Computed values

formula	space group	theory	result
OsSb2	Pnnm	r2SCAN meta-GGA	ion-clamped dielectric constant (r²SCAN) 18.44
sodium strontium mercury antimonide (Na$_2$SrHgSb$_2$)	P2$_1$/m	r2SCAN+rVV10	magnetic moment per atom 0.00 Bohr magnetons per atom